GW (G₀W₀@PBE) predicts that GaY3N4 [P3m1] has a computed band gap of 1.58 eV.

GGA-PBE gives Ba2PbO4 [I4/mmm] (on the lattice of Ba2SnO4) a mean distance to the nearest neighbour of 2.263 Å and a mean distance from the Pb site to its 6 nearest neighbours of 2.140 Å.

GGA-PBE predicts that an ultrathin sheet of WS$_{2}$ (+1.5% biaxial strain in its plane) has an ionization potential of 5.45 eV.

PET-OMAD-S (machine-learned potential) gives C14 Os$_{2}$Y [P6$_{3}$/mmc] (-3% biaxial strain in the (0001) plane) an energy relative to the unstrained cell of 30.62 meV/atom and a mean in-plane stress, positive in tension of -10.23 GPa.

GGA-PBEsol gives Sc$_{2}$AsPO$_{8}$ [I$\bar{4}$m2] (+1.5% biaxial strain in the (001) plane) a volume of 11.3 Å³ per atom.

DFT-LDA gives Sn$_{3}$S$_{5}$Se [P3m1] (at 0.5 GPa) a mean electron mass of 0.30 electron masses.

MACE-MPA-0 (machine-learned potential) predicts that MoCr$_{4}$N$_{5}$ [R$\bar{3}$m] has a bulk modulus of 164 GPa.

GGA-PBEsol predicts that Hf3Ge3Si6N16 [P1] has a hole mass (harmonic mean over directions) of 2.254 m_e.